DFT results

tetragonal Fe$_{2}$Sr$_{3}$O$_{5}$Br$_{2}$ (I4/mmm) by PBE -> energy of formation -2.09 eV/atom
trigonal lithium nickel aluminum oxide LiNiAlO$_{3}$ (P3$_{1}$12) by r2SCAN+U -> energy of formation -2.39 eV/atom